ZrPdIn intermetallic in Cmcm, #63 was studied in MACE-MPA-0 (machine-learned potential), where its Hill shear modulus equals 31.18 GPa, its VRH-averaged elastic modulus E equals 84.41 GPa, its Poisson's ratio from the Hill-averaged bulk and shear moduli equals 0.354, its polycrystalline P-wave velocity equals 3.960 km/s, its transverse elastic wave velocity in the polycrystal equals 1.884 km/s and its Debye temperature from elastic wave velocities equals 233.7 K. Mg₃Hf₂ZrPd₆ intermetallic in Immm, #71 was studied in PET-OMAD-S (machine-learned potential), where its Hill shear modulus equals 41.15 GPa, its VRH-averaged elastic modulus E equals 111.6 GPa, its Poisson's ratio from the Hill-averaged bulk and shear moduli equals 0.356, its polycrystalline P-wave velocity equals 4.391 km/s, its transverse elastic wave velocity in the polycrystal equals 2.074 km/s and its Debye temperature from elastic wave velocities equals 271.4 K. Within SevenNet-l3i5 (machine-learned potential), CsO₄Br in F-43m, #216 is found to have a Hill shear modulus of 2.88 GPa, a VRH-averaged elastic modulus E of 7.77 GPa, an elastic stiffness c11 of 14.60 GPa, an elastic stiffness c12 of 5.70 GPa, an elastic stiffness c44 of 2.13 GPa and a Poisson's ratio from the Hill-averaged bulk and shear moduli of 0.351. Zr3IrCuNiAl3 in P-6 was studied in PET-OMat-S (machine-learned potential), where its Hill shear modulus equals 54.49 GPa, its VRH-averaged elastic modulus E equals 143.5 GPa, its elastic stiffness c11 equals 202.2 GPa, its elastic stiffness c12 equals 69.87 GPa, its elastic stiffness c13 equals 120.0 GPa and its elastic stiffness c33 equals 152.2 GPa. TiNb₃B₄ (titanium niobium boride) in Cm, #8 was studied in SevenNet-l3i5 (machine-learned potential), where its Hill shear modulus equals 136.9 GPa, its VRH-averaged elastic modulus E equals 343.0 GPa, its highest Γ-point phonon frequency of the simulation cell equals 579.6 cm^-1, its energy relative to the composition-weighted average of NbB and TiB in their Cmcm forms equals -8.266 meV per atom, its Poisson's ratio from the Hill-averaged bulk and shear moduli equals 0.252 and its polycrystalline P-wave velocity equals 7.814 km/s. HgZnSeTe in R3m, #160 was studied in DFT (PBEsol), where its Hill shear modulus equals 16.77 GPa, its VRH-averaged elastic modulus E equals 45.09 GPa, its elastic stiffness c11 equals 70.27 GPa, its elastic stiffness c12 equals 34.40 GPa, its elastic stiffness c13 equals 34.66 GPa and its elastic stiffness c33 equals 88.86 GPa. Y₂InAlN₄ (yttrium indium aluminum nitride) in P3m1, #156 was studied in PET-OMAD-S (machine-learned potential), where its Hill shear modulus equals 30.02 GPa, its VRH-averaged elastic modulus E equals 83.36 GPa, its elastic stiffness c11 equals 174.9 GPa, its elastic stiffness c12 equals 106.0 GPa, its elastic stiffness c13 equals 100.2 GPa and its elastic stiffness c33 equals 159.1 GPa. In₂GaAlSb₄ (indium gallium aluminum antimonide) in Pmm2, #25 was studied in DFT (PBEsol), where its Hill shear modulus equals 23.32 GPa, its VRH-averaged elastic modulus E equals 59.85 GPa, its Poisson's ratio from the Hill-averaged bulk and shear moduli equals 0.284, its hardness (Vickers, empirical estimate) equals 3.521 GPa, its polycrystalline P-wave velocity equals 3.808 km/s and its transverse elastic wave velocity in the polycrystal equals 2.093 km/s. Within PET-OMat-S (machine-learned potential), ScNiGa in P63/mmc is found to have a Hill shear modulus of 44.65 GPa, a VRH-averaged elastic modulus E of 117.2 GPa, a Poisson's ratio from the Hill-averaged bulk and shear moduli of 0.313, a polycrystalline P-wave velocity of 5.201 km/s, a transverse elastic wave velocity in the polycrystal of 2.714 km/s and a Debye temperature from elastic wave velocities of 360.0 K. NaLaAuSb (sodium lanthanum gold antimonide) in F-43m, #216 was studied in DFT (PBEsol), where its Hill shear modulus equals 20.84 GPa, its VRH-averaged elastic modulus E equals 55.37 GPa, its elastic stiffness c11 equals 85.75 GPa, its elastic stiffness c12 equals 37.73 GPa and its elastic stiffness c44 equals 18.96 GPa. Ga₅PSb₄ in Imm2, #44 was studied in PET-MAD-S 1.6 (machine-learned potential), where its Hill shear modulus equals 33.61 GPa, its VRH-averaged elastic modulus E equals 83.21 GPa, its Poisson's ratio from the Hill-averaged bulk and shear moduli equals 0.238, its hardness (Vickers, empirical estimate) equals 5.075 GPa, its polycrystalline P-wave velocity equals 4.279 km/s and its transverse elastic wave velocity in the polycrystal equals 2.509 km/s. Within SevenNet-l3i5 (machine-learned potential), Hf₃Nb₃Pd₂ intermetallic in Immm, #71 is found to have a Hill shear modulus of 21.97 GPa, a VRH-averaged elastic modulus E of 62.67 GPa, a highest Γ-point phonon frequency of the simulation cell of 163.6 cm^-1, a Poisson's ratio from the Hill-averaged bulk and shear moduli of 0.426, a polycrystalline P-wave velocity of 3.887 km/s and a transverse elastic wave velocity in the polycrystal of 1.393 km/s. Ca₂Pt₃Zn intermetallic in R-3m, #166 was studied in PET-OMAD-S (machine-learned potential), where its Hill shear modulus equals 52.09 GPa, its VRH-averaged elastic modulus E equals 136.4 GPa, its elastic stiffness c11 equals 217.6 GPa, its elastic stiffness c12 equals 81.03 GPa, its elastic stiffness c13 equals 70.41 GPa and its elastic stiffness c33 equals 199.7 GPa. Within SevenNet-0 (machine-learned potential), Sb₆O₈S in R-3, #148 is found to have a Hill shear modulus of 5.96 GPa, a VRH-averaged elastic modulus E of 16.37 GPa, an elastic stiffness c11 of 55.05 GPa, an elastic stiffness c12 of 22.29 GPa, an elastic stiffness c13 of 6.17 GPa and an elastic stiffness c33 of 30.27 GPa. K4ZnSb2 in R-3m was studied in PET-OMAD-S (machine-learned potential), where its Hill shear modulus equals 3.01 GPa, its VRH-averaged elastic modulus E equals 8.36 GPa, its elastic stiffness c11 equals 21.17 GPa, its elastic stiffness c12 equals 7.86 GPa, its elastic stiffness c13 equals 6.23 GPa and its elastic stiffness c33 equals 31.20 GPa. Within PET-OMAD-S (machine-learned potential), ScZrSnN (scandium zirconium tin nitride) in P-3m1, #164 is found to have a Hill shear modulus of 66.55 GPa, a VRH-averaged elastic modulus E of 168.9 GPa, an elastic stiffness c11 of 204.2 GPa, an elastic stiffness c12 of 77.44 GPa, an elastic stiffness c13 of 80.90 GPa and an elastic stiffness c33 of 208.2 GPa. Within r2SCAN meta-GGA, ullmannite-type IrBiTe is found to have a Hill shear modulus of 74.71 GPa, a VRH-averaged elastic modulus E of 185.7 GPa, an elastic stiffness c11 of 242.4 GPa, an elastic stiffness c12 of 59.10 GPa and an elastic stiffness c44 of 65.15 GPa. BaZrV₂O₈ (barium zirconium vanadium oxide) in P-3m1, #164 was studied in PBEsol+U, where its Hill shear modulus equals 26.80 GPa, its VRH-averaged elastic modulus E equals 71.24 GPa, its elastic stiffness c11 equals 126.1 GPa, its elastic stiffness c12 equals 65.62 GPa and its elastic stiffness c13 equals 38.44 GPa. KSrPdAg in Amm2 was studied in SevenNet-l3i5 (machine-learned potential), where its Hill shear modulus equals 10.69 GPa, its VRH-averaged elastic modulus E equals 27.88 GPa, its Poisson's ratio from the Hill-averaged bulk and shear moduli equals 0.303, its polycrystalline P-wave velocity equals 2.909 km/s, its transverse elastic wave velocity in the polycrystal equals 1.546 km/s and its Debye temperature from elastic wave velocities equals 162.6 K. Mg₂CdC₃N₆ in C2/m, #12 was studied in PET-OMAD-S (machine-learned potential), where its Hill shear modulus equals 28.82 GPa, its VRH-averaged elastic modulus E equals 78.74 GPa, its highest Γ-point phonon frequency of the simulation cell equals 2085 cm^-1, its energy relative to the composition-weighted average of MgCN₂ and CdCN₂ in their R-3m forms equals 0.940 meV per atom, its Poisson's ratio from the Hill-averaged bulk and shear moduli equals 0.366 and its polycrystalline P-wave velocity equals 6.361 km/s. Within PET-OMAD-S (machine-learned potential), TiZrBi intermetallic in I4/mmm, #139 is found to have a Hill shear modulus of 35.21 GPa, a VRH-averaged elastic modulus E of 93.52 GPa, an elastic stiffness c11 of 114.9 GPa, an elastic stiffness c12 of 69.26 GPa, an elastic stiffness c13 of 70.40 GPa and an elastic stiffness c33 of 184.8 GPa. Within MACE-MPA-0 (machine-learned potential), Zn2ScAl3O8 in R-3m is found to have a Hill shear modulus of 86.15 GPa, a VRH-averaged elastic modulus E of 222.9 GPa, an elastic stiffness c11 of 300.6 GPa, an elastic stiffness c12 of 114.3 GPa, an elastic stiffness c13 of 105.9 GPa and an elastic stiffness c33 of 370.0 GPa. Ga₂Al₂P₃Bi in P3m1, #156 was studied in GFN1-xTB (tight binding), where its Hill shear modulus equals 23.79 GPa, its VRH-averaged elastic modulus E equals 62.54 GPa, its elastic stiffness c11 equals 92.84 GPa, its elastic stiffness c12 equals 43.70 GPa, its elastic stiffness c13 equals 31.56 GPa and its elastic stiffness c33 equals 105.7 GPa. ScTiAuGa in P4mm was studied in MACE-MPA-0 (machine-learned potential), where its Hill shear modulus equals 43.11 GPa, its VRH-averaged elastic modulus E equals 113.2 GPa, its elastic stiffness c11 equals 139.2 GPa, its elastic stiffness c12 equals 60.38 GPa, its elastic stiffness c13 equals 93.79 GPa and its elastic stiffness c33 equals 145.8 GPa.